Calculated properties

r2SCAN+rVV10 gives initially clean, siloxane-capped alpha-quartz SiO<sub>2</sub>(0001) after adsorption of 1.4 × 10¹⁴ HF molecules/cm² (in-plane supercell area: 1.44 nm2) (remark: a rebuilt layer, which a real surface needn't reach; from a provisional projection) a pre-modification mean ICOHP of the back bonds to O that survive, at surface Si that becomes bonded to 1 added F of -9.12 eV and a bond-averaged ICOHP for intact back bonds from surface Si with 1 added F to neighboring O, after modification of -9.07 eV.